At the HSE06 level, the iron-tin pair (Fe<sub>i</sub>–Sn<sub>Si</sub>) in silicon (charge +1, spin 3/2, about C2v symmetry, nucleus: Si with 4 Si at 2.33 to 2.36 Å, 4.8 Å from the atom with the most spin, mean of 2 alike) (remark: the isotropic part lacks core polarization) shows an isotropic ²⁹Si hyperfine parameter A<sub>iso</sub> of -2.06 MHz and an anisotropic part b of the silicon-29 hyperfine interaction (where A∥ = a + 2b) of -0.56 MHz.